r2SCAN+rVV10 run on adsorbed Co monomer on fully H-capped Si(111) (one H per topmost Si) (remark: the adatom is metastable, as it's lower once it enters or rearranges the surface; it lies within the top layers, so is no ordinary adatom) finished: nearest Si neighbor distance at the minimum-energy binding site = 2.31 Å, adatom z coordinate at its ground-state site, with the clean surface's topmost atom at z = 0 = -1.83 Å, abs(ms) of the adatom from Hirshfeld partitioning, lowest-energy adsorption site = 1.10 μB